{"compound": "the aqueous cleavage of the Si-Si bond of SiH-Si at a corner of a ten-atom cage cut from silicon and capped with H, as on a (111) face (a cluster model of silicon) by water (helped by H3PO4)", "system": "3 further explicit waters, etchant at 1 mol/L, associative path", "method": "r2SCAN-D4/SMD//B3LYP-D4", "remark": "this method missed its lab check; in ωB97M-V/SMD it lies below a neighboring minimum, so is no barrier from that side", "free energy of the second transition state (Si–Si bond breaking) with respect to the isolated reactants at 25 °C [kJ mol⁻¹]": 140.4, "free energy of the third transition state (2 hydrogen transfers) relative to the isolated reactants at 25 °C [kJ mol⁻¹]": 120.6}
{"compound": "the aqueous cleavage of the Si-O bond of Si(OH)3-OH by HF2⁻", "system": "4 further explicit waters, etchant at 1 mol/L, associative path", "method": "ωB97M-V/C-PCM//B3LYP-D4", "remark": "this method missed its lab check; in ωB97M-V/SMD it lies below a neighboring minimum, so is no barrier from that side", "Gibbs free energy of the second transition state (H transfer) relative to the separated reactants at 25 °C [kJ mol⁻¹]": 28.5}
{"compound": "Si-Si bond breaking in Si(OH)₂-Si by OH⁻/N(CH₃)₄⁺ in water, edge site, ten-atom Si cage with H termination, (100)-face cluster model", "system": "with 3 extra water molecules treated explicitly, 1 mol L⁻¹ preassembled etchant, via an associative pathway", "method": "LC-ωPBE-D3(BJ)/SMD//B3LYP-D4", "remark": "this method missed its lab check; in ωB97M-V/SMD it lies below a neighboring minimum, so is no barrier from that side", "free energy of the second transition state (Si–Si bond breaking) with respect to the isolated reactants at 25 °C [kJ mol⁻¹]": 5.7}
{"compound": "cleavage of the Si–O bond of Si(OSiH₃)(CH₃)₂–OSiH₃, a molecular model of a low-κ organosilicate dielectric, by HF together with H₃PO₄ in water", "system": "with 3 extra water molecules treated explicitly, 1 mol L⁻¹ preassembled etchant, via an associative pathway", "method": "ωB97M-V/SMD//B3LYP-D4", "remark": "this method missed its lab check; in ωB97M-V/SMD it lies below a neighboring minimum, so is no barrier from that side", "Gibbs energy of the Si–O cleavage/H-transfer transition state TS2 at 25 °C relative to the reactants at infinite separation [kJ mol⁻¹]": 79.4}
{"compound": "the aqueous cleavage of the Si-O bond of SiF3-OSi(OH)3 (a cluster model of SiO2) by HF", "system": "no further explicit waters, etchant at 1 mol/L, associative path", "method": "DLPNO-CCSD(T)/CBS//B3LYP-D4 plus ωB97M-V/SMD solvation", "remark": "this method missed its lab check; no saddle was found, so a constrained structure stands in for it", "ΔG of TS2 vs. separated reactants (Si–O cleavage, 25 °C) [kJ mol⁻¹]": 17.9}
{"compound": "aqueous etch step in which the Si-O bond of the Ga-silicate cluster SiF₃-OGa(OH)₂(H₂O) is acid-hydrolyzed with H₃O⁺", "system": "3 additional explicit water molecules, 1 M etchant, associative mechanism", "method": "r2SCAN-D4/SMD//B3LYP-D4", "remark": "this method missed its lab check; in ωB97M-V/SMD it lies below a neighboring minimum, so is no barrier from that side; includes the metal's uptake of water; the metal may hold too few waters; forms with a further bridge, which can be much lower, were left out", "Gibbs free energy of the second transition state (H transfer) relative to the separated reactants at 25 °C [kJ mol⁻¹]": -6.2}
{"compound": "the aqueous cleavage of the Si-O bond of Si(OH)2F-OSiH3 (a cluster model of SiO2) by HF2⁻", "system": "2 further explicit waters, etchant at 1 mol/L, associative path", "method": "ωB97M-V/C-PCM//B3LYP-D4", "remark": "this method missed its lab check; in ωB97M-V/SMD it lies below a neighboring minimum, so is no barrier from that side; the vibrations don't confirm a saddle", "Gibbs free energy of the second transition state (H transfer) relative to the separated reactants at 25 °C [kJ mol⁻¹]": 23.2}
{"compound": "cleavage of the Ge–Ge bond in the Ge cluster model Ge(GeH₃)(OH)F-GeH₃ by aqueous HF₂⁻", "system": "3 additional explicit water molecules, 1 M etchant, associative mechanism", "method": "PBE0-D3(BJ)/SMD//B3LYP-D4", "remark": "this method missed its lab check; no saddle was found, so a constrained structure stands in for it", "free energy of the second transition state (Ge–Ge bond breaking) with respect to the isolated reactants at 25 °C [kJ mol⁻¹]": 125.6}
{"compound": "aqueous-phase scission of the tin–oxygen bond in Sn(OH)F₂-OSn(OH)₃ (a molecular model for SnO₂) by H₃PO₄", "system": "3 additional explicit water molecules, 1 M etchant, pathway in which the metal first binds the incoming group", "method": "ωB97M-V/SMD//B3LYP-D4", "remark": "this method missed its lab check; no saddle was found, so a constrained structure stands in for it; includes the metal's uptake of water; the metal may hold too few waters; forms with a further bridge, which can be much lower, were left out", "ΔG of TS2 vs. separated reactants (Sn–O cleavage, 25 °C) [kJ mol⁻¹]": -107.7}
{"compound": "acid hydrolysis of the Ge–O bond in Ge(OH)₃-OSiH₃ (a cluster model of SiGe oxide) with aqueous H₃O⁺", "system": "6 additional explicit water molecules, 1 M etchant, associative mechanism", "method": "LC-ωPBE-D3(BJ)/SMD//B3LYP-D4", "remark": "this method missed its lab check; in ωB97M-V/SMD it lies below a neighboring minimum, so is no barrier from that side; probably too high, as the hydronium must stay beside the bond", "free energy of the second transition state (2 hydrogen transfers) with respect to the isolated reactants at 25 °C [kJ mol⁻¹]": 41.4}
{"compound": "OH⁻ attack with Si–N bond breaking at the SiF₂-NH site of a SiF₂NH(SiH₂NH)₃ ring cluster representing silicon nitride in aqueous medium", "system": "3 additional explicit water molecules, 1 M etchant, associative mechanism", "method": "LC-ωPBE-D3(BJ)/SMD//B3LYP-D4", "remark": "this method missed its lab check; in ωB97M-V/SMD it lies below a neighboring minimum, so is no barrier from that side", "free energy of the second transition state (2 hydrogen transfers) with respect to the isolated reactants at 25 °C [kJ mol⁻¹]": 29.7, "relative Gibbs energy of the third transition state (hydrogen transfer, 25 °C, separated reactants = 0) [kJ mol⁻¹]": 7.5}
{"compound": "the aqueous cleavage of the Sn-N bond of Sn(OH)3-NHSn(OH)3 (a cluster model of the oxidised surface of a nitride of Sn) by HF2⁻", "system": "3 further explicit waters, etchant at 1 mol/L, a path on which the metal first binds the new group", "method": "ωB97M-V/C-PCM//B3LYP-D4", "remark": "this method missed its lab check; includes the metal's uptake of water; the metal may hold too few waters; forms with a further bridge, which can be much lower, were left out", "Gibbs free energy of TS2 (Sn–F bond formation with H transfer) relative to the separated reactants at 25 °C [kJ mol⁻¹]": -114.3, "second-intermediate free energy referenced to the free reactants (bond not yet broken, entering group other than water bonded to the metal, 25 °C) [kJ mol⁻¹]": -174.7}